Calculated properties

Calculations on LaOS in No. 64 (evaluated at temperature T = 600 K) with DFT-r2SCAN yield a 50% quantile of the κ_L-weighted phonon frequency distribution for a 100 nm grain size of 76 cm⁻¹ and a 90% quantile of the κ_L-weighted phonon frequency distribution for a 100 nm grain size of 323 cm⁻¹.
With r²SCAN+rVV10 and r²SCAN, we obtain for TeS in No. 19 a maximum longitudinal piezoelectric coefficient e_33* of 0.01 C/m², a hydrostatic piezoelectric strain coefficient (magnitude) of 0.0 pC/N, a square of the maximum thickness-mode electromechanical coupling factor of 0.0 %, a maximum thickness-shear electromechanical coupling coefficient k² of 1.7 %, a maximum effective transverse piezoelectric coefficient e_31,f of 0.12 C/m² and a maximum harvesting FOM (e_31,f)²/(ε_0ε_r) of 0.11 GPa.
With DFT-r2SCAN, we obtain for Ni2FeSe4 in No. 12 a Ni-projected mean phonon frequency of 179 cm⁻¹, a Fe-projected mean phonon frequency of 132 cm⁻¹ and a Se-projected mean phonon frequency of 143 cm⁻¹.
Calculations on YbZnSn in No. 186 with r²SCAN with spin–orbit coupling (remark: The undoped crystal's own electrons and holes change the coefficient by 10 μV/K or more up to 10²¹ per cm³ at 300 K, up to 10²¹ at 600 K and up to 10²¹ at 900 K, and the second set's often at heavier doping and lower temperature too. Those values, of which some even have their sign reversed, hang on the overlap, and on giving electrons and holes the same relaxation time. r2SCAN can close a real gap) yield an undoped a-axis Seebeck coefficient at 300 K of -60 uV/K, an undoped a-axis Seebeck coefficient at 600 K of -69 uV/K, an undoped a-axis Seebeck coefficient at 900 K of -68 uV/K, an intrinsic c-axis thermopower at 300 K of -42 uV/K, an intrinsic c-axis thermopower at 600 K of -56 uV/K and an intrinsic c-axis thermopower at 900 K of -61 uV/K.